Sr4PdAu2 (space group Cm) was studied in DFT (r2SCAN), where its states at Fermi level with spin-orbit coupling equals 0.55 per eV per atom.
Within DFT (r2SCAN), YIr2 intermetallic (space group P6_3/mmc) is found to have a states at Fermi level with spin-orbit coupling of 0.23 per eV per atom and a cohesive energy with spin-orbit coupling of 6.50 eV/atom.
the hafnium gold boride HfAuB (space group Cmcm) was studied in DFT (r2SCAN), where its states at Fermi level with spin-orbit coupling equals 0.22 per eV per atom.
Within DFT (r2SCAN), the hafnium zirconium indium carbide HfZrInC (space group R3m) is found to have a states at Fermi level with spin-orbit coupling of 0.23 per eV per atom.
YHfPt6 intermetallic (space group P4/mmm) was studied in DFT (r2SCAN), where its states at Fermi level with spin-orbit coupling equals 0.43 per eV per atom and its cohesive energy with spin-orbit coupling equals 6.21 eV/atom.
NiRh2PtAl4 intermetallic (space group R-3m) was studied in DFT (r2SCAN), where its states at Fermi level with spin-orbit coupling equals 0.59 per eV per atom and its cohesive energy with spin-orbit coupling equals 5.27 eV/atom.
LaIrGa2Al4 (space group P4/mmm) was studied in DFT (r2SCAN), where its states at Fermi level with spin-orbit coupling equals 0.29 per eV per atom.
Hf4CoSi (space group I422) was studied in DFT (r2SCAN), where its states at Fermi level with spin-orbit coupling equals 0.67 per eV per atom and its cohesive energy with spin-orbit coupling equals 6.02 eV/atom.
the strontium lanthanum antimonide SrLa2Sb2 (space group P4/mbm) was studied in r2SCAN+rVV10, where its states at Fermi level with spin-orbit coupling equals 0.31 per eV per atom.
SrMg2Zn2Sn2 intermetallic (space group R-3m) was studied in DFT (r2SCAN), where its states at Fermi level with spin-orbit coupling equals 0.18 per eV per atom.
the hafnium zirconium carbide Hf3ZrC4 (space group Pm-3m) was studied in DFT (r2SCAN), where its states at Fermi level with spin-orbit coupling equals 0.12 per eV per atom and its cohesive energy with spin-orbit coupling equals 7.83 eV/atom.
Within DFT (r2SCAN), YMg3Ir intermetallic (space group P2_1/m) is found to have a states at Fermi level with spin-orbit coupling of 0.57 per eV per atom and a cohesive energy with spin-orbit coupling of 3.50 eV/atom.
Ba2Mg4In3Sn (space group P-4m2) was studied in DFT (r2SCAN), where its states at Fermi level with spin-orbit coupling equals 0.52 per eV per atom.
LaPdAgSn2 intermetallic (space group P4/nmm) was studied in DFT (r2SCAN), where its states at Fermi level with spin-orbit coupling equals 0.36 per eV per atom.
AuZn2 intermetallic (space group Cmcm) was studied in DFT (r2SCAN), where its states at Fermi level with spin-orbit coupling equals 0.23 per eV per atom.
Within DFT (r2SCAN), the calcium yttrium hafnium arsenide CaY2HfAs4 (space group P2/m) is found to have a states at Fermi level with spin-orbit coupling of 0.12 per eV per atom.
Within r2SCAN+rVV10, the bismuth sulfide Bi5S8 (space group F-43m) is found to have a states at Fermi level with spin-orbit coupling of 0.24 per eV per atom.
Within DFT (r2SCAN), HfGa3 intermetallic (space group I4/mmm) is found to have a states at Fermi level with spin-orbit coupling of 0.23 per eV per atom.
the cerium actinium nitride Ce5AcN6 (space group C2/m) was studied in DFT (r2SCAN), where its states at Fermi level with spin-orbit coupling equals 0.90 per eV per atom.
Within r2SCAN+rVV10, Ca2La4Sb3N2 (space group I4/mmm) is found to have a states at Fermi level with spin-orbit coupling of 0.28 per eV per atom.
TaNbMo intermetallic (space group Fmm2) was studied in DFT (r2SCAN), where its states at Fermi level with spin-orbit coupling equals 0.87 per eV per atom.
Within DFT (r2SCAN), Ta3Nb4Zn (space group P4/mmm) is found to have a states at Fermi level with spin-orbit coupling of 1.14 per eV per atom and a cohesive energy with spin-orbit coupling of 6.19 eV/atom.
Cs2Bi3 intermetallic (space group Fmmm) was studied in r2SCAN+rVV10, where its states at Fermi level with spin-orbit coupling equals 0.07 per eV per atom.
La5PdAu2 (space group Pbam) was studied in DFT (r2SCAN), where its states at Fermi level with spin-orbit coupling equals 1.06 per eV per atom.
Rh2Pt intermetallic (space group P-3m1) was studied in DFT (r2SCAN), where its states at Fermi level with spin-orbit coupling equals 1.44 per eV per atom and its cohesive energy with spin-orbit coupling equals 5.23 eV/atom.
Rh8Pt intermetallic (space group I4/mmm) was studied in DFT (r2SCAN), where its states at Fermi level with spin-orbit coupling equals 1.30 per eV per atom and its cohesive energy with spin-orbit coupling equals 5.26 eV/atom.
LaCo2SbAs (space group P4/nmm) was studied in DFT (r2SCAN), where its states at Fermi level with spin-orbit coupling equals 0.41 per eV per atom.
TiTaRu2 intermetallic (space group P4/mmm) was studied in DFT (r2SCAN), where its states at Fermi level with spin-orbit coupling equals 0.76 per eV per atom and its cohesive energy with spin-orbit coupling equals 6.70 eV/atom.
Within DFT (r2SCAN), ScAgGaSn (space group Pmmm) is found to have a states at Fermi level with spin-orbit coupling of 0.33 per eV per atom.
PdAu3Ga3 (space group C2/m) was studied in DFT (r2SCAN), where its states at Fermi level with spin-orbit coupling equals 0.24 per eV per atom.
Within DFT (r2SCAN), Ir2HfIn intermetallic (space group I4/mmm) is found to have a states at Fermi level with spin-orbit coupling of 0.22 per eV per atom.
Within DFT (r2SCAN), Ta7Ir (space group Pm-3) is found to have a states at Fermi level with spin-orbit coupling of 0.91 per eV per atom and a cohesive energy with spin-orbit coupling of 7.65 eV/atom.